According to r2SCAN+rVV10, C₃Ge₂ (Imm2, orthorhombic) (on the lattice of Si2C3) has a mean nearest-neighbor separation of 1.836 Å and an avg. 1NN shell distance (Ge site) of 2.272 Å. According to r2SCAN meta-GGA, Si₃Ti₂Zr₃ (Cmcm, orthorhombic) (+1% biaxial strain in the (100) plane, other dimensions held) has a mean nearest-neighbor separation of 2.618 Å, a shortest bond length from Zr to its first coordination sphere of 2.806 Å and a maximum distance from Zr to its first-shell neighbors of 3.106 Å. According to DFT (PBEsol), Gd2BiO2 (I4/mmm) (+3% shear strain between [100] and [001]) has a mean nearest-neighbor separation of 2.489 Å, a shortest bond length from Bi to its first coordination sphere of 3.483 Å and a maximum distance from Bi to its first-shell neighbors of 3.940 Å. According to HSE06 hybrid DFT, BaCoH₆Na (F4̄3m, cubic) (+1.12% shear strain between [110] and [001]) has a mean nearest-neighbor separation of 1.798 Å, a shortest bond length from Co to its first coordination sphere of 1.547 Å and a maximum distance from Co to its first-shell neighbors of 1.548 Å.